At the r²SCAN level, TiMo3 [Fm-3m] shows a near-Fermi-level density of states (DOS, window half-width ≈ 0.4 eV) of 0.798 states/eV per atom and a ΔH_mix from the Im-3m end members Mo and Ti of -141.2 meV atom⁻¹.